First-principles data

## TiZr2HfSi4 (Pm, no. 6), neutral O_i, 32 atoms/cell
r2SCAN results
largest displacement of a host atom: 0.179 Å

## Cu2Na (Fd-3m, no. 227)
LDA results
electronic DOS in a window of about ±0.4 eV centered on the Fermi energy: 0.283 states/eV per atom

## Co, film, in (0001) orientation,, ~12 Å thick
PW91 results
E_vac − E_F: 5.05 eV

## Ti2ZrC3 (P-3m1, no. 164), B_C (next to 3 Ti and 3 Zr), site fraction 1/12
optB88-vdW results
remark: doubtful: it includes the strain energy of another functional's geometry
substitution energy E_sub: 1.24 eV

## Zn3SSe2 (P3m1), neutral Cu interstitial, 24-atom cell, from the pure elements
PBE results
E_f: 2.47 eV

## Pb4SnSe5 (I4/mmm)
PET-OMat-S (machine-learned potential) results
volume: 29.6 Å³/atom

## BiSbSTe2 (R3m, no. 160), 2D sheet, 2L
PBE+D3(BJ) results
remark: doubtful
IP: 5.91 eV

## WTaS2Se2 (P3m1, no. 156), Sb_S (next to 3 Ta), site fraction 1/8
PET-OMat-S (machine-learned potential) results
remark: doubtful: it includes the strain energy of another functional's geometry
substitution energy E_sub: 2.67 eV

## CdI2, S_I in a sheet, biaxial strain ε_∥ = +1%, S doping level 4.17%
LDA results
conduction band minimum below the vacuum level: 6.36 eV

## W2MoS5Te (Cm)
PET-OMAD-S+D3(BJ) (machine-learned potential) results
formation energy: -0.87 eV atom⁻¹

## Na2MnCl4 (Pbam), (010) surface, 17.6 Å film
PBEsol results
maximum site-projected spin moment: 4.289 μB

## TaC (I4/mmm, no. 139), neutral O_i, biaxially strained by -1.6% in the (001) plane, cell of 32 atoms
PBE results
electronic DOS in a window of about ±0.4 eV centered on the Fermi energy: 0.295 states/eV per atom